Calculated properties

| compound | case | theory | remark | segregation energy ΔE_seg from a bulk Ir substitutional site (negative if bound) [eV] |
|---|---|---|---|---|
| Ag at the Σ5 (310)[001] symmetric tilt grain boundary in fcc Ir | substituting for Ir 2.3 Å from the boundary plane, one solute atom per 0.94 nm² | r2SCAN | this method missed its lab check | -0.08 |
| Ge at the coincidence interface of Ir(111) with Ti-terminated TiN(111) | substituting for Ir 1.2 Å from the interface plane, one solute atom per 1.02 nm², matched at 16:13 surface cells, rotated by 13.9°, TiN strained by 0.8% and 0.8% | r2SCAN | not checked against measurements; an idealized interface, with no sites tried inside the TiN | -0.09 |
| Co at the Ir(111)/β-Si3N4(0001) coincidence interface | on the highest-compression Ir site, 1 solute per 1.60 nm², 25:3 surface-cell ratio, 30° in-plane rotation, Si3N4 under 3.2% and 3.2% strain | r2SCAN | not checked against measurements; an idealized interface, with no sites tried inside the Si3N4 | -0.15 |
| Ta at the coincidence interface of Ir(111) with Ta-terminated WC-type TaN(0001) | substituting on the most open Ir site, one solute atom per 1.02 nm², matched at 16:13 surface cells, rotated by 13.9°, TaN strained by 2.7% and 2.7% | r2SCAN | not checked against measurements; an idealized interface, with no sites tried inside the TaN | 1.41 |